splitting of Ir(C2H5)(CO)3* into co-products Ir(CO)3* and C2H5* on the (111) face of iridium was studied in rev-vdW-DF2, where its length of the breaking Ir-C bond in the transition state equals 2.26 Å, its magnitude of the imaginary vibrational wavenumber at the saddle point, slab kept rigid equals 310 1/cm, its q_ads(TS), net Bader charge equals -0.58 e and its zero-point vibrational energy correction to the forward reaction barrier equals -0.08 eV.